First-principles data

formula & space group & case & experimental value & functional & result \\
\hline
Lu$_4$RuAuAg$_2$ & #166 & - & - & vdW-DF-cx & density of states within about 0.2 eV of the Fermi energy 0.552 states/eV per atom \\
Ca$_3$WO$_6$ & #148 & +2% isotropic strain within the (0001) plane & - & DFT (r2SCAN) & strain perpendicular to the (0001) plane -2.151 % \\
Pt$_4$Pd$_2$Ge$_3$ & #38 & at the lattice parameters of Pt$_4$Ni$_2$Ge$_3$ & - & optB88-vdW & density of states within about 0.2 eV of the Fermi energy 0.255 states/eV per atom \\
InGa$_3$Se$_3$S & #156 & [11-20], [0001] shear strain component = +3% & - & PBE+D3(BJ) & hole effective mass (harmonic mean over directions) 0.205 mₑ; energy difference ΔE with respect to the unstrained lattice 0.706 meV per atom; stress in shear 0.303 GPa \\
Ni$_4$TiSiO$_8$ & #216 & -0.8% strain applied along the [001] axis & - & SevenNet-l3i5 (machine-learned potential) & energy difference ΔE with respect to the unstrained lattice 0.351 meV per atom; uniaxial stress (tension positive) -1.389 GPa \\
AlB$_3$N$_4$ & #44 & under an applied pressure of 2 GPa & - & GFN1-xTB (tight binding) & cell volume per atom 10 A^3/atom \\
2H-SnS$_2$ & #164 & - & bulk modulus 29 GPa (berndtite, single crystal, isothermal, linear P-V fit to 5 GPa, static compression) & PBE+D3(BJ) & bulk elastic modulus 37 GPa \\
GdHgTl & #194 & - & - & MACE-MPA-0 (machine-learned potential) & bulk elastic modulus 47 GPa \\